- TlFe2PdBr8 in Cm: r2SCAN+U+rVV10 volume per atom 30 A^3/atom
- Sr4Pd3Bi8 in P-4m2: r2SCAN+rVV10 volume per atom 30 A^3/atom
- Na2PbPuCl8 in P2/m: r2SCAN+rVV10 volume per atom 28 A^3/atom
- PbInTiI6 in P1: r2SCAN+U+rVV10 volume per atom 40 A^3/atom
- Zn3PI3 in Pm: r2SCAN+rVV10 volume per atom 29 A^3/atom
- SmIrSb in Pnma: DFT (r2SCAN) volume per atom 22 A^3/atom
- Mn2Ti3S8 in C2/m: DFT (r2SCAN) volume per atom 19 A^3/atom
- ScAuIn in P-62c: DFT (r2SCAN) volume per atom 20 A^3/atom
- CaHf4Pd5 in P4/mmm: DFT (r2SCAN) volume per atom 19 A^3/atom
- Y3Rh7Zn2 in R-3m: DFT (r2SCAN) volume per atom 17 A^3/atom
- Ca2Ti6O11N2 in Cm: DFT (r2SCAN) volume per atom 12 A^3/atom
- TbBr2Cl in C2/m: r2SCAN+rVV10 volume per atom 34 A^3/atom